Calculated properties

the gas-phase dissociative electron attachment e⁻ + IrFCl3 → IrCl3⁻ + F by r2SCAN-D4//ωB97X-D3(BJ) (remark: not checked against measurements; a ground state's spin is unsure) -> 0 K thermochemical threshold energy 0.48 eV